DFT results

Q: What does HSE06 give for a vacancy on the Al sublattice next to interstitial H in α-alumina (charge 0, spin 1, about C1 symmetry, nucleus: Al with 6 O at 1.82 to 1.99 Å, 4.91 Å from the atom with the most spin) (remark: the ground state is unsure)?
A: The e²qQ/h of ²⁷Al is 3.23 MHz, the ηQ is 0.38, the atomic spin population (Voronoi partitioning) is -0.006 electrons, the site-projected net spin of s character (PAW sphere) is -0.003 electrons, the p-projected spin magnetization within the atom's PAW sphere is -0.004 electrons and the d contribution to the site's PAW-sphere spin magnetisation is -0.001 electrons.

Q: What does PBEsol on HSE06 geometries give for C at the N position next to interstitial H in aluminum nitride (AlN) (charge +1, spin 1/2, about Cs symmetry, nucleus: Al with 3 N at 1.87 to 1.88 Å and 1 C at 2.00 Å, 2.0 Å from the atom with the most spin)?
A: The e²qQ/h of ²⁷Al is 6.48 MHz and the atomic spin population (Voronoi partitioning) is 0.000 electrons.